Simulation summary

With PBEsol on HSE06 geometries, we obtain for Fe on Al's site in α-Al2O3 in R-3c (charge -2, spin 3/2, about C3 symmetry, nucleus: Al with 6 O at 1.83 to 1.99 Å, 3.38 Å from the atom with the most spin, mean of 3 alike) (remark: the isotropic part lacks core polarization) an isotropic ²⁷Al HFCC of 0.17 MHz and a ²⁷Al anisotropic hyperfine constant b (A∥ = a + 2b) of 0.54 MHz.
Calculations on a vacancy of N in wurtzite AlN in P63mc (charge +2, spin 1/2, about C3v symmetry, nucleus: Al with 3 N at 1.83 to 1.84 Å, with the most spin, mean of 3 alike) with PBEsol on HSE06 geometries (remark: the isotropic part lacks core polarization) yield an isotropic ²⁷Al HFCC of 56.3 MHz and a ²⁷Al anisotropic hyperfine constant b (A∥ = a + 2b) of 11.4 MHz.